Simulation summary

crystal; symmetry; system; functional; remark; principal ¹⁷⁷Hf hyperfine value (smallest in size) [MHz]; principal ¹⁷⁷Hf hyperfine value (middle in size) [MHz]; principal ¹⁷⁷Hf hyperfine value (largest in size) [MHz]
monoclinic HfO2; P21/c; La on Hf's site next to Y on Hf's site, charge -1, spin 1/2, about C1 symmetry, nucleus: Hf with 7 O at 2.04 to 2.22 Å, 3.0 Å from the atom with the most spin; HSE06 hybrid DFT; "this charge is never the stable one; the isotropic part lacks core polarization"; -6.11; -6.43; -7.32